## Ag1 Li15 O48 Ta16 (01-1) (P-1)
r²SCAN results
remark: perhaps lowered by a distortion
surface energy σ: 0.93 J/m²

## Sm3Rh2Ge3 (Cmcm), (010) surface
r²SCAN results
surface energy σ: 0.89 J/m²

## Y2Co2Cu (Immm), (013) surface
r²SCAN results
surface energy σ: 1.31 J/m²

## MnCo2Ga3 (P4/mmm), (102) surface
r²SCAN results
surface energy σ: 1.58 J/m²

## ordered MgTe0.25Se0.75 (331) (P-43m)
r2SCAN+rVV10 results
surface energy σ: 0.70 J/m²

## Ag2 Sr3 (10-11) (R-3)
r²SCAN results
surface energy σ: 0.46 J/m²

## Mn1 Mo1 N2 (010) (Pbcm)
r²SCAN results
surface energy σ: 2.26 J/m²

## Y2RhGa8 (P4/mmm), (100) surface
r²SCAN results
surface energy σ: 1.00 J/m²

## Dy3 Nd1 (0001) (P63/mmc)
r2SCAN+rVV10 results
surface energy σ: 1.09 J/m²

## As1 Li1 Rh2 (110) (Fm-3m)
r²SCAN results
surface energy σ: 0.98 J/m²

## Ge4 Ir1 La2 Ni3 (101) (P4mm), NSP calculation
r²SCAN results
surface energy σ: 1.36 J/m²

## Cl3 Tl1 V1 (11-20) (P63/mmc)
r2SCAN+rVV10 results
surface energy σ: 0.25 J/m²

## Al8 Bi1 In3 Sb12 (101) (P1)
r²SCAN results
surface energy σ: 0.46 J/m²

## Hf5 Sb3 (10-11) (P63/mcm)
r²SCAN results
surface energy σ: 1.21 J/m²

## N1 Sc4 Si2 (001) (I4/mmm)
r²SCAN results
surface energy σ: 0.95 J/m²

## Co3 Mn4 (10-11) (R-3)
r²SCAN results
surface energy σ: 2.45 J/m²